According to PBEsol, ordered Cs0.5Rb0.5Cd4P2Bi in C2/m, monoclinic has a D(E) averaged from about 0.4 eV below to about 0.4 eV above EF of 0.142 states/eV per atom and a ΔH_mix relative to RbCd4P2Bi (R-3m) and CsCd4P2Bi (R-3m) of 1.306 meV per atom.
According to HSE12s, Co4Ni in I4/m, tetragonal (remark: doubtful: the cell isn't fully relaxed) has a D(E) averaged from about 0.4 eV below to about 0.4 eV above EF of 0.354 states/eV per atom, a degree of spin polarisation around EF of -38.46 % and a largest local magnetic moment (spin contribution) of 2.112 Bohr magnetons.
At the r2SCAN+rVV10 level, the point defect Ti_{Zr} in ScZrPd6 in P4/mmm, tetragonal (1-in-4 replacement) (remark: doubtful) shows a D(E) averaged from about 0.4 eV below to about 0.4 eV above EF of 0.352 states/eV per atom.
According to r²SCAN, the point defect Sn_{Sb} in Hf4AlC2Sb in P-6m2, hexagonal (1-in-4 replacement) has a D(E) averaged from about 0.4 eV below to about 0.4 eV above EF of 0.336 states/eV per atom.
At the HLE17 level, NiCu5 in Amm2, orthorhombic shows a D(E) averaged from about 0.4 eV below to about 0.4 eV above EF of 0.348 states/eV per atom.
According to HSE06, the neutral point defect Ca_{Sr} (14-fold site) in Sr4CaAl9 in R-3m, rhombohedral (calculated in a cell of 28 atoms) has a D(E) averaged from about 0.4 eV below to about 0.4 eV above EF of 0.365 states/eV per atom.
According to r²SCAN, BaSr3Pd in Pm-3m, cubic has a D(E) averaged from about 0.4 eV below to about 0.4 eV above EF of 0.832 states/eV per atom.
According to MS-PBEl, the neutral point defect V_{Cu} in ScTiCu4Al2 in Fddd, orthorhombic (calculated in a cell of 32 atoms) has a D(E) averaged from about 0.4 eV below to about 0.4 eV above EF of 0.334 states/eV per atom.
According to r²SCAN, the point defect O_{N} (site 1 of 4) in ordered Zr0.375Ti0.625N in R-3m, rhombohedral (doped with 4.17% oxygen) has a D(E) averaged from about 0.4 eV below to about 0.4 eV above EF of 0.386 states/eV per atom.
According to HSE06, the neutral point defect Ir_{Y} (5-fold site) in Y5Ir3 in Cc, monoclinic (calculated in a cell of 32 atoms) has a D(E) averaged from about 0.4 eV below to about 0.4 eV above EF of 0.452 states/eV per atom.
According to r2SCAN+D3(BJ), Sc2SiTe in R-3m, rhombohedral has a D(E) averaged from about 0.4 eV below to about 0.4 eV above EF of 0.192 states/eV per atom.
At the PBEsol level, the point defect Lu_{Y} (18-fold site) in YPd3AuB in P6/mmm, hexagonal (1-in-6 replacement) shows a D(E) averaged from about 0.4 eV below to about 0.4 eV above EF of 0.369 states/eV per atom.
According to SG4, Mg2RhAu in P4/mmm, tetragonal has a D(E) averaged from about 0.4 eV below to about 0.4 eV above EF of 0.287 states/eV per atom.
At the r²SCAN level, Y substituting for V in B2 VRu in Pm-3m (1 in 16) (remark: doubtful) shows a D(E) averaged from about 0.4 eV below to about 0.4 eV above EF of 1.356 states/eV per atom.
At the r2SCAN+D3(BJ) level, ordered HfTe1.75S0.25 in P3m1, trigonal shows a D(E) averaged from about 0.4 eV below to about 0.4 eV above EF of 0.166 states/eV per atom and a ΔH_mix relative to HfS2 (P-3m1) and HfTe2 (P-3m1) of 9.717 meV per atom.
According to HSE03, Rh4Ni2In2BC in I4/mmm, tetragonal (remark: doubtful: the average over energy may be far from the value at the Fermi level itself, and can even change the other way) has a D(E) averaged from about 0.4 eV below to about 0.4 eV above EF of 0.305 states/eV per atom.